DFT results

PET-OMAD-S (machine-learned potential) predicts that Al1 Pb3 in No. 221 (remark: doubtful: the cell and its end members may not have kept one structure) has an alloy formation energy referenced to the Fm-3m phases of lead and aluminum of 166.5 meV per atom.